First-principles data

Ni_Mg in MgO [Fm-3m, no. 225] (in the growth that favours it most, with chemical potentials relative to the elements of -1.44 eV for Ni and -4.85 eV for Mg) was studied in r2SCAN with HSE06 band edges (remark: not checked against measurements), where its defect formation energy at the valence band maximum (q = +2) equals -2.53 eV, its defect formation energy at the valence band maximum (q = +1) equals -1.42 eV, its defect formation energy at the valence band maximum (q = 0) equals 0.08 eV and its defect formation energy at the valence band maximum (q = -1) equals 5.72 eV.
Pd on Sn's site in α-SnO [P4/nmm] (in the growth that favours it most, with chemical potentials relative to the elements of -1.1 eV for Pd and 0 eV for Sn) was studied in r2SCAN+rVV10 with HSE06 band edges (remark: an unsure finite-size correction; not checked against measurements), where its defect formation energy at the valence band maximum (q = -2) equals 3.62 eV and its defect formation energy at the valence band maximum (q = -3) equals 4.82 eV.
Interstitial Cr in wurtzite CdSe [P63mc] (in the growth that favours it most, with chemical potentials relative to the elements of -0.02 eV for Cr) was studied in r2SCAN+rVV10 with HSE06 band edges (remark: a lower state may be missing; not checked against measurements), where its defect formation energy at the valence band maximum (q = +2) equals -0.66 eV, its defect formation energy at the valence band maximum (q = +1) equals 0.16 eV and its midgap formation energy equals 0.92 eV.
Within r2SCAN+rVV10 with HSE06 band edges, Ge_W in 2H-Se2W [P63/mmc, no. 194] (in the growth that favours it most, with chemical potentials relative to the elements of -0.07 eV for Ge and -1.01 eV for W) (remark: a lower state may be missing; not checked against measurements) is found to have a defect formation energy at the valence band maximum (q = +1) of 3.34 eV and a defect formation energy at the valence band maximum (q = 0) of 3.54 eV.
Interstitial Ta in 2H-MoSe2 [P63/mmc] (in the growth that favours it most, with chemical potentials relative to the elements of -0.58 eV for Ta) was studied in r2SCAN+rVV10 with HSE06 band edges (remark: a lower state may be missing; not checked against measurements), where its defect formation energy at the valence band maximum (q = +3) equals 2.98 eV, its defect formation energy at the valence band maximum (q = +2) equals 3.26 eV, its defect formation energy at the valence band maximum (q = +1) equals 4.42 eV, its defect formation energy at the valence band maximum (q = 0) equals 5.50 eV, its defect formation energy at the valence band maximum (q = -1) equals 6.28 eV and its defect formation energy at the valence band maximum (q = -2) equals 8.20 eV.
Pb on Sr's site in cubic SrTiO3 [Pm-3m] (in the growth that favours it most, with chemical potentials relative to the elements of 0 eV for Pb and -4.51 eV for Sr) was studied in r2SCAN with HSE06 band edges (remark: not checked against measurements), where its defect formation energy at the valence band maximum (q = 0) equals 0.15 eV and its midgap formation energy equals 0.15 eV.
Within r2SCAN with HSE06 band edges, Cr_i in baddeleyite (O2Zr) (in the growth that favours it most, with chemical potentials relative to the elements of 0 eV for Cr) (remark: a lower state may be missing; an unsure finite-size correction; not checked against measurements) is found to have a defect formation energy at the valence band maximum (q = +5) of -8.48 eV, a defect formation energy at the valence band maximum (q = +4) of -8.07 eV and a defect formation energy at the valence band maximum (q = +3) of -6.95 eV.
Within r2SCAN with HSE06 band edges, P_O in rutile O2Ti [P42/mnm, no. 136] (in the growth that favours it most, with chemical potentials relative to the elements of -0.02 eV for P and -3.67 eV for O) (remark: an unsure finite-size correction; not checked against measurements) is found to have a defect formation energy at the valence band maximum (q = +7) of -17.95 eV and a midgap formation energy of -6.13 eV.
Within r2SCAN with HSE06 band edges, Pt_Si in zinc-blende CSi (in the growth that favours it most, with chemical potentials relative to the elements of -0.86 eV for Pt and -0.59 eV for Si) (remark: not checked against measurements) is found to have a defect formation energy at the valence band maximum (q = +2) of 3.21 eV, a defect formation energy at the valence band maximum (q = +1) of 4.12 eV, a defect formation energy at the valence band maximum (q = 0) of 5.51 eV, a defect formation energy at the valence band maximum (q = -1) of 7.40 eV, a defect formation energy at the valence band maximum (q = -2) of 10.26 eV and a midgap formation energy of 5.23 eV.
O_i in wurtzite GaN (in the growth that favours it most, with chemical potentials relative to the elements of -3.3 eV for O) was studied in r2SCAN with HSE06 band edges (remark: a lower state may be missing; not checked against measurements), where its defect formation energy at the valence band maximum (q = +2) equals 4.47 eV, its defect formation energy at the valence band maximum (q = +1) equals 3.95 eV, its defect formation energy at the valence band maximum (q = 0) equals 5.12 eV, its defect formation energy at the valence band maximum (q = -1) equals 8.60 eV, its defect formation energy at the valence band maximum (q = -2) equals 10.48 eV and its midgap formation energy equals 5.12 eV.
Cu_i in corundum-type Ga2O3 (in the growth that favours it most, with chemical potentials relative to the elements of 0 eV for Cu) was studied in r2SCAN with HSE06 band edges + a hydrogenic model with r2SCAN's band mass (remark: a lower state may be missing; not checked against measurements), where its defect formation energy at the valence band maximum (q = 0) equals 5.09 eV.
Cu_i in alpha-Bi2Te3 (in the growth that favours it most, with chemical potentials relative to the elements of 0 eV for Cu) was studied in r2SCAN+rVV10 with HSE06 band edges (remark: a lower state may be missing; not checked against measurements), where its defect formation energy at the valence band maximum (q = +1) equals 0.03 eV and its midgap formation energy equals 0.45 eV.
Within r2SCAN+rVV10 with HSE06 band edges, N_i in α-GeSe [Pnma, no. 62] (in the growth that favours it most, with chemical potentials relative to the elements of -1.03 eV for N) (remark: a lower state may be missing; not checked against measurements) is found to have a defect formation energy at the valence band maximum (q = +1) of 3.31 eV, a defect formation energy at the valence band maximum (q = -1) of 3.62 eV, a defect formation energy at the valence band maximum (q = -2) of 4.88 eV, a defect formation energy at the valence band maximum (q = -3) of 5.95 eV and a midgap formation energy of 2.94 eV.
Ti_i in c-BN (in the growth that favours it most, with chemical potentials relative to the elements of -1.97 eV for Ti) was studied in r2SCAN with HSE06 band edges (remark: a lower state may be missing; an unsure finite-size correction; not checked against measurements), where its defect formation energy at the valence band maximum (q = +4) equals 9.04 eV, its defect formation energy at the valence band maximum (q = +3) equals 10.55 eV, its defect formation energy at the valence band maximum (q = +2) equals 11.49 eV and its midgap formation energy equals 17.29 eV.
Within r2SCAN with HSE06 band edges, Sb_Si in diamond cubic Si (in the growth that favours it most, with chemical potentials relative to the elements of 0 eV for Sb and 0 eV for Si) (remark: not checked against measurements) is found to have a defect formation energy at the valence band maximum (q = +1) of 0.11 eV and a midgap formation energy of 0.68 eV.
Zn_i in O3W [P21/c, no. 14] (in the growth that favours it most, with chemical potentials relative to the elements of -1.3 eV for Zn) was studied in r2SCAN with HSE06 band edges (remark: a lower state may be missing; not checked against measurements), where its defect formation energy at the valence band maximum (q = +2) equals -4.76 eV and its midgap formation energy equals -1.66 eV.
P_Hf in baddeleyite-type HfO2 (in the growth that favours it most, with chemical potentials relative to the elements of 0 eV for P and -4.33 eV for Hf) was studied in r2SCAN with HSE06 band edges (remark: not checked against measurements), where its defect formation energy at the valence band maximum (q = +1) equals -0.13 eV, its defect formation energy at the valence band maximum (q = 0) equals 3.26 eV, its defect formation energy at the valence band maximum (q = -1) equals 5.95 eV and its midgap formation energy equals 2.71 eV.
Co_i in zinc-blende InP (in the growth that favours it most, with chemical potentials relative to the elements of -0.38 eV for Co) was studied in r2SCAN+rVV10 with HSE06 band edges (remark: a lower state may be missing; not checked against measurements), where its defect formation energy at the valence band maximum (q = +2) equals 1.04 eV, its defect formation energy at the valence band maximum (q = +1) equals 1.28 eV and its midgap formation energy equals 1.98 eV.
Within HSE06 hybrid DFT, Re_C in C [Fd-3m, no. 227] (with the pure elements as reservoirs) (remark: not converged with the cell's size; a hybrid suits this metal reservoir poorly; not checked against measurements) is found to have a defect formation energy at the valence band maximum (q = -1) of 15.72 eV.
Interstitial N in alpha-GeTe [R3m] (in the growth that favours it most, with chemical potentials relative to the elements of -1.03 eV for N) was studied in r2SCAN+rVV10 with HSE06 band edges + a hydrogenic model with r2SCAN's band mass (remark: a lower state may be missing; not checked against measurements), where its defect formation energy at the valence band maximum (q = 0) equals 3.00 eV.
Within r2SCAN with HSE06 band edges + a polaron self-interaction correction, K on Si's site in β-Si3N4 [P63/m] (in the growth that favours it most, with chemical potentials relative to the elements of -0.47 eV for K and -1.6 eV for Si) (remark: not converged with the cell's size; not checked against measurements) is found to have a defect formation energy at the valence band maximum (q = -2) of 11.94 eV and a midgap formation energy of 6.17 eV.
Within r2SCAN with HSE06 band edges, Si_i in cubic SeZn (in the growth that favours it most, with chemical potentials relative to the elements of 0 eV for Si) (remark: a lower state may be missing; not checked against measurements) is found to have a defect formation energy at the valence band maximum (q = +2) of 1.51 eV, a defect formation energy at the valence band maximum (q = +1) of 2.90 eV, a defect formation energy at the valence band maximum (q = 0) of 4.34 eV, a defect formation energy at the valence band maximum (q = -1) of 6.71 eV and a midgap formation energy of 3.93 eV.
W_Zr in HfO4Zr [P-1, no. 2] (an ordered alloy, in the growth that favours it most, with chemical potentials relative to the elements of 0 eV for W and -4.94 eV for Zr) was studied in r2SCAN with HSE06 band edges (remark: not checked against measurements), where its defect formation energy at the valence band maximum (q = +2) equals -5.37 eV, its defect formation energy at the valence band maximum (q = +1) equals -2.52 eV, its defect formation energy at the valence band maximum (q = 0) equals 0.88 eV, its defect formation energy at the valence band maximum (q = -1) equals 5.88 eV, its defect formation energy at the valence band maximum (q = -2) equals 11.18 eV and its midgap formation energy equals 0.01 eV.
Within r2SCAN+rVV10 with HSE06 band edges, N on Se's site in gamma-InSe [R3m] (on the 3a site with 3 In neighbours at a mean 2.65 Å, in the growth that favours it most, with chemical potentials relative to the elements of -1.03 eV for N and -1.31 eV for Se) (remark: not checked against measurements) is found to have a defect formation energy at the valence band maximum (q = 0) of 2.83 eV, a defect formation energy at the valence band maximum (q = -1) of 3.00 eV and a midgap formation energy of 2.43 eV.
B_As in AlAs4In3 [P-43m, no. 215] (an ordered alloy, in the growth that favours it most, with chemical potentials relative to the elements of -0.12 eV for B and -0.72 eV for As) was studied in r2SCAN+rVV10 with HSE06 band edges (remark: not checked against measurements), where its defect formation energy at the valence band maximum (q = -1) equals 3.39 eV, its defect formation energy at the valence band maximum (q = -2) equals 3.87 eV and its midgap formation energy equals 2.84 eV.
Er on Zr's site in ZrSiO4 [I41/amd] (in the growth that favours it most, with chemical potentials relative to the elements of -8.44 eV for Er and -9.29 eV for Zr) was studied in r2SCAN with HSE06 band edges + a polaron self-interaction correction (remark: the guest's 4f shell is frozen; not checked against measurements), where its defect formation energy at the valence band maximum (q = 0) equals 2.07 eV.
B_P in zinc-blende GaP (in the growth that favours it most, with chemical potentials relative to the elements of -0.2 eV for B and -1.05 eV for P) was studied in r2SCAN with HSE06 band edges (remark: not checked against measurements), where its defect formation energy at the valence band maximum (q = 0) equals 3.12 eV, its defect formation energy at the valence band maximum (q = -1) equals 3.31 eV, its defect formation energy at the valence band maximum (q = -2) equals 3.85 eV and its midgap formation energy equals 1.59 eV.
Within r2SCAN+rVV10 with HSE06 band edges, H_Te in t-Te (in the growth that favours it most, with chemical potentials relative to the elements of -0.71 eV for H and 0 eV for Te) (remark: an unsure finite-size correction; not checked against measurements) is found to have a defect formation energy at the valence band maximum (q = +1) of 1.77 eV, a defect formation energy at the valence band maximum (q = -1) of 2.06 eV and a midgap formation energy of 1.75 eV.
Se on As's site in zinc-blende GaAs [F-43m] (in the growth that favours it most, with chemical potentials relative to the elements of -1.38 eV for Se and -0.9 eV for As) was studied in r2SCAN with HSE06 band edges (remark: not checked against measurements), where its defect formation energy at the valence band maximum (q = +1) equals -0.30 eV and its midgap formation energy equals 0.37 eV.
Sr_Mo in 2H-MoS2 (in the growth that favours it most, with chemical potentials relative to the elements of -4.94 eV for Sr and -2.97 eV for Mo) was studied in r2SCAN+rVV10 with HSE06 band edges (remark: not converged with the cell's size; not checked against measurements), where its defect formation energy at the valence band maximum (q = 0) equals 6.88 eV.
Within r2SCAN+rVV10 with HSE06 band edges, Co on Zn's site in ZnTe [F-43m] (in the growth that favours it most, with chemical potentials relative to the elements of 0 eV for Co and -0.76 eV for Zn) (remark: not checked against measurements) is found to have a defect formation energy at the valence band maximum (q = 0) of 0.38 eV, a defect formation energy at the valence band maximum (q = -1) of 1.80 eV, a defect formation energy at the valence band maximum (q = -2) of 4.83 eV and a midgap formation energy of 0.38 eV.
Within r2SCAN with HSE06 band edges + a hydrogenic model with r2SCAN's band mass, Na_i in wurtzite OZn (in the growth that favours it most, with chemical potentials relative to the elements of -0.66 eV for Na) (remark: a lower state may be missing; not checked against measurements) is found to have a defect formation energy at the valence band maximum (q = 0) of 1.75 eV.